Simulation summary

a-InGaZnO4 cooled at a rate of 3 × 10¹² K/s, Ga atom (bonded to 5 O; to 6 O without the defect; 2.27 Å from the defect) at an O vacancy (charge +2; the missing O was bonded to 2 In and 2 Ga; nearest metals Ga at 2.0 Å, Ga at 2.3 Å, In at 2.5 Å, In at 2.5 Å and Ga at 3.0 Å) by DFT-r2SCAN (remark: such values missed their lab check; a learned potential made the glass) -> gallium-71 quadrupolar coupling C_Q 13.3 MHz, asymmetry parameter of the nuclear quadrupole interaction 0.45